Crystal; System; Method; Remark; E_ads of the reactant (negative if bound) [eV]; Reaction energy from separated reactants to product [eV]
amorphous SiO₂ slab terminated with OH at an areal density of 4.1 nm⁻²; "etch step (*O)2SiF2 + Cl2(g) → (*O)SiClF2 + *OCl (Cl2 breaking the Si-O back bond; once the site has reacted with 1 HF), attack on the 1.60 Å bond of the Si with pre-reaction bonds to F (1.57, 1.58 Å) and O (1.60, 1.61 Å), in a cell of 1.45 nm²"; HSE06-D3(BJ)//r²SCAN+rVV10 with a ωB97M-V cluster correction; "not checked against measurements; one patch of a glass that a learned potential made; one site of one small amorphous model; the surface is metastable, as it has a lower form"; -0.47; 1.15